Calculated properties

With PBE force theorem, mean field, we obtain for L21 Co<sub>2</sub>FeGe (transition: Curie) a T<sub>C</sub> (MFA, magnetic force theorem) of 1261 K.
Calculations on Ni9H [I4/mmm] (transition: Curie) with PBE force theorem, mean field yield a T<sub>C</sub> (MFA, magnetic force theorem) of 365 K.
Calculations on Cl<sub>6</sub>MnRu [C2/c, #15] (transition: Curie) with PBE force theorem, mean field yield a T<sub>C</sub> (MFA, magnetic force theorem) of 289 K.
Calculations on Fe<sub>2</sub>MnN [I4/mmm, #139] (transition: Curie) with PBE force theorem, mean field yield a T<sub>C</sub> (MFA, magnetic force theorem) of 1675 K.
Calculations on Co<sub>5</sub>Fe<sub>4</sub>Ti [P4/m, #83] (transition: Curie) with PBE force theorem, mean field yield a T<sub>C</sub> (MFA, magnetic force theorem) of 1893 K.
Calculations on Fe<sub>2</sub>Rh<sub>3</sub>Sb<sub>3</sub>Y [Imm2, #44] (transition: Curie) with PBE force theorem, mean field yield a T<sub>C</sub> (MFA, magnetic force theorem) of 790 K.
With PBE force theorem, mean field, we obtain for Co<sub>5</sub>Li [C2/m, #12] (transition: Curie) a T<sub>C</sub> (MFA, magnetic force theorem) of 1719 K.
With PBE force theorem, mean field, we obtain for LiMnPdGe [F-43m] (transition: Curie) a T<sub>C</sub> (MFA, magnetic force theorem) of 941 K.
With PBE force theorem, mean field, we obtain for half-Heusler MnPdSb [F-43m, #216] (transition: Curie) a T<sub>C</sub> (MFA, magnetic force theorem) of 711 K.